Calculated properties

Na₂NiO₂ in No. 71 by DFT (r2SCAN) => hole mass (harmonic mean over directions) 3.470 m_e
BeZn₂Se₂Te in No. 156, biaxially strained by +1.5% in the (10-10) plane by GLLB-SC => hole mass (harmonic mean over directions) 0.322 m_e